Computed values

K3TeH (No. 221)
functional: SG4
V/N: 29.9 Å3/atom

Ge3SnSeTe3 (P4/mmm)
functional: DFT (PBEsol)
B0: 54 GPa

aluminum monosulfide (No. 166)
functional: mTASK
theoretical band-gap energy: 2.60 eV

ZrNbV4 (F-43m)
functional: optB88-vdW
DOS near EF (about ±0.2 eV): 1.718 states/eV per atom